DFT results

formula & case & method & remark & change in valence band alignment (VBM of GaS referenced to the polar layer's VBM) [eV] & variation of the average electric potential at the GaS atomic positions, measured from the corresponding polar-layer average [V] \\
\hline
GaS monolayer on a polar CuGaP2Se6 monolayer & √3×√3 on 1×1 cells, relative rotation 30°, lattice mismatch taken up by the polar layer, on switching its dipole from away from GaS to toward it & HSE06 on r²SCAN+rVV10 geometries & not checked against measurements & -0.327 & 0.315 \\